Calculated properties

crystal, space group, case, method, remark, result, experimental value
trigonal ordered In0.5Ga0.5Sb, P3m1, strained +1.5% in shear between [11-20] and [1-100], DFT-PBE, -, energy relative to the unstrained cell 0.526 meV/atom; shear stress 0.336 GPa, -
cubic GeTe, Fm-3m, -, PBEsol+SOC, doubtful: the gap is so narrow that the bands may be crossed or inverted, computed band gap 0.06 eV, "GeTe (amorphous): optical gap 0.7 eV (298 K, Tauc gap)"